First-principles data

oxidative addition (OA) saddle point of the gas-phase reaction RhCl3 + HF → RhHCl3F, on the triplet surface; ωB97X-D3(BJ); F-H distance (breaking bond) 1.60 Å; F-H Mayer bond order (breaking bond) 0.16; Rh-F distance (forming bond) 1.95 Å; Rh-F Mayer bond order (forming bond) 0.59; Rh-H distance (forming bond) 1.53 Å; Rh-H Mayer bond order (forming bond) 0.73
the gas-phase oxidative addition Pt(CH3)2 + HF → PtH(CH3)2F; ωB97X-D3(BJ); F-H distance (broken bond, in the product) 3.35 Å; F-H Mayer bond order (broken bond, in the product) 0.05; Pt-F distance (new bond in the product) 1.97 Å; Pt-F Mayer bond order (new bond in the product) 0.60; Pt-H distance (new bond in the product) 1.52 Å; Pt-H Mayer bond order (new bond in the product) 0.85